DFT results

r2SCAN+rVV10 run on bare AlSb(110) surface, neutral Zn atom on Al's site, 1.61 nm² simulation cell finished: Bader partial charge on zinc in the outermost atomic layer = 0.32 e, q(Zn) from Bader partitioning, layer 2 = 0.33 e, Bader charge of Zn in the third atomic layer = 0.34 e, net Bader charge on the Zn atom, fourth atomic layer = 0.35 e, Bader atomic charge of Zn in layer 6 = 0.35 e
r2SCAN on HSE06 geometries run on Si-I, substitutional Zn impurity paired with a Ni interstitial defect, charge 0, spin 1, about C3v symmetry, nucleus: Si with 4 Si at 2.34 to 2.36 Å, 4.92 Å from the atom with the most spin, mean of 3 alike (remark: the ground state is unsure) finished: integrated spin magnetization in the atom's Voronoi volume = 0.025 electrons
r2SCAN+rVV10 run on isolated Mn atom on a single MoSe2 layer, not reacted with the substrate (remark: this method missed its lab check) finished: energy gain on adsorption of an isolated atom, E(slab) + E(free atom) − E(adatom/slab) = 0.88 eV
PBEsol ΔSCF on r2SCAN+rVV10 geometries run on bare GaN(10-10) surface, C atom (in C2H5Al; bonded to 3 H and C) of reacted AlEt3 (split into C2H5Al (on Ga and N) and 2 × C2H5 (on Ga)), surface coverage 1.01 nm⁻² (remark: not checked against measurements; other products may be lower) finished: ΔBE(C 1s) vs. C bonded to 3 H and C in AlEt3(g) = -0.25 eV